Crystal & Case & Method & Remark & Result \\
\hline
V_O near the HfO$_2$/GaAs(001) interface (Ga-terminated GaAs) & 2.3 Å into the amorphous HfO2 from interface 2, the lower cation-terminated (001) face of GaAs against HfO2, at a site bonded to 3 Hf & HISS & one site in one model; one charge is only metastable; the defect moves or rebonds away from this site; not converged with the cell's size; a charge may be bound only by the small cell; a lower structure may be missing; the same calculation in HSE06 missed its lab check & ε(+2/+1) − E$_{VBM}$, GaAs 2.78 eV \\
V_As–O complex near the interface of Al$_2$O$_3$ with Ga-terminated GaAs(001) & 1.7 Å into GaAs from interface 1 (cation-terminated top (001) face of GaAs, in contact with Al$_2$O$_3$) & r2SCAN & one site in one model; a metastable level in HSE06; the same calculation in HSE06 missed its lab check & ε(+1/0) − E$_{VBM}$, GaAs 0.66 eV; ε(0/-1) − E$_{VBM}$, GaAs 0.76 eV \\